DFT results

[MACE-MPA-0 (machine-learned potential)] SrCaTi2O6 [No. 99], +1.2% biaxial strain in the (001) plane: energy difference ΔE with respect to the unstrained lattice = 2.899 meV per atom, average of the two in-plane principal stresses (tension taken as positive) = 3.233 GPa
[DFT-PBE] HfZrTi2O8 [Pm], +2% biaxial strain in the (001) plane: energy difference ΔE with respect to the unstrained lattice = 8.039 meV per atom, average of the two in-plane principal stresses (tension taken as positive) = 5.618 GPa
[MACE-MPA-0 (machine-learned potential)] GeSb2STe3, sheet, +1.6% uniaxial strain along a shortest lattice vector: energy difference ΔE with respect to the unstrained lattice = 1.116 meV per atom, 2D uniaxial stress σ (positive in tension) = 1.008 N/m
[GFN1-xTB (tight binding)] SiGe [No. 187], +1.6% uniaxial strain along [11-20], other dimensions held: energy difference ΔE with respect to the unstrained lattice = 2.455 meV per atom, axial stress under uniaxial loading (tensile positive) = 2.089 GPa
[rev-vdW-DF2] Sc2Ge2Te5 [P-3m1], +2.4% uniaxial strain along [11-20]: energy difference ΔE with respect to the unstrained lattice = 3.184 meV per atom, axial stress under uniaxial loading (tensile positive) = 1.504 GPa
[DFT-PBE] C, sheet, -1% biaxial strain in its plane (remark: doubtful: it includes the strain energy of another functional's geometry): energy difference ΔE with respect to the unstrained lattice = 13.06 meV per atom
[DFT-PBEsol] CdZnIn4O8 [F-43m], +2% biaxial strain in the (110) plane: energy difference ΔE with respect to the unstrained lattice = 6.673 meV per atom, average of the two in-plane principal stresses (tension taken as positive) = 4.441 GPa
[DFT-PBE] Zn3P2 [No. 206], +1% biaxial strain in the (001) plane: energy difference ΔE with respect to the unstrained lattice = 1.047 meV per atom, average of the two in-plane principal stresses (tension taken as positive) = 1.005 GPa
[EAM (force field)] PdAuAg6 [P4/mmm], -3% uniaxial strain along [001]: energy difference ΔE with respect to the unstrained lattice = 2.510 meV per atom, axial stress under uniaxial loading (tensile positive) = -1.559 GPa
[rigid-ion Morse (force field)] Mg3Ti2O7 [No. 36], +1.2% biaxial strain in the (001) plane: energy difference ΔE with respect to the unstrained lattice = 2.858 meV per atom, average of the two in-plane principal stresses (tension taken as positive) = 3.634 GPa
[PET-OMat-S (machine-learned potential)] C14 ScFe2 [P63/mmc], +2% biaxial strain in the (0001) plane, other dimensions held: energy difference ΔE with respect to the unstrained lattice = 7.385 meV per atom, average of the two in-plane principal stresses (tension taken as positive) = 4.315 GPa
[SevenNet-0 (machine-learned potential)] HfZr2N3 [No. 164], +2% biaxial strain in the (0001) plane: energy difference ΔE with respect to the unstrained lattice = 9.490 meV per atom, average of the two in-plane principal stresses (tension taken as positive) = 6.208 GPa
[rigid-ion Morse (force field)] cubic BaTiO3 [No. 221], +3% uniaxial strain along [111]: energy difference ΔE with respect to the unstrained lattice = 10.72 meV per atom, axial stress under uniaxial loading (tensile positive) = 8.844 GPa
[GFN1-xTB (tight binding)] Ti5C2N3 [No. 166], -1% biaxial strain in the (0001) plane: energy difference ΔE with respect to the unstrained lattice = 2.247 meV per atom, average of the two in-plane principal stresses (tension taken as positive) = -4.574 GPa
[GFN1-xTB (tight binding)] In2Ga2N3As [No. 25], +1.5% biaxial strain in the (100) plane: energy difference ΔE with respect to the unstrained lattice = 3.388 meV per atom, average of the two in-plane principal stresses (tension taken as positive) = 2.115 GPa
[rigid-ion Morse (force field)] MgZnO2 [P4/mmm], -2.4% uniaxial strain along [110], other dimensions held: energy difference ΔE with respect to the unstrained lattice = 5.816 meV per atom, axial stress under uniaxial loading (tensile positive) = -8.839 GPa
[MACE-MPA-0 (machine-learned potential)] Pb3C2Ge [No. 156], +0.75% biaxial strain in the (0001) plane: energy difference ΔE with respect to the unstrained lattice = 0.445 meV per atom, average of the two in-plane principal stresses (tension taken as positive) = 0.419 GPa
[PET-OMat-S (machine-learned potential)] MgCdNF [P3m1], +3% biaxial strain in the (0001) plane, other dimensions held: energy difference ΔE with respect to the unstrained lattice = 13.78 meV per atom, average of the two in-plane principal stresses (tension taken as positive) = 4.273 GPa
[SevenNet-0+D3(BJ) (machine-learned potential)] TaNbO5 [No. 6], -1.2% biaxial strain in the (010) plane: energy difference ΔE with respect to the unstrained lattice = 6.999 meV per atom, average of the two in-plane principal stresses (tension taken as positive) = -6.906 GPa
[SevenNet-l3i5 (machine-learned potential)] Os2P2NCl [No. 7], -2.25% uniaxial strain along [010], other dimensions held: energy difference ΔE with respect to the unstrained lattice = 5.990 meV per atom, axial stress under uniaxial loading (tensile positive) = -6.107 GPa
[DFT-PBEsol] RuCo2NiSi8 [No. 10], +1% biaxial strain in the (001) plane: energy difference ΔE with respect to the unstrained lattice = 2.157 meV per atom, average of the two in-plane principal stresses (tension taken as positive) = 2.872 GPa
[PET-OMat-S (machine-learned potential)] Al13Os4 [No. 12], -1.5% uniaxial strain along [100]: energy difference ΔE with respect to the unstrained lattice = 2.237 meV per atom, axial stress under uniaxial loading (tensile positive) = -3.116 GPa
[DFT-PBEsol] TaWCo6 [No. 187], -3% uniaxial strain along [0001] (remark: doubtful): energy difference ΔE with respect to the unstrained lattice = 15.66 meV per atom
[PET-OMAD-S (machine-learned potential)] SnGe3S4 [No. 6], -1% uniaxial strain along [100]: energy difference ΔE with respect to the unstrained lattice = 0.224 meV per atom, axial stress under uniaxial loading (tensile positive) = -0.330 GPa